{"compound": "moly disilicide", "space_group": "I4/mmm", "system": "C11b phase, hydrostatic tensile loading", "method": "r2SCAN", "triaxial modulus 3B (three times the bulk modulus) [GPa]": 653}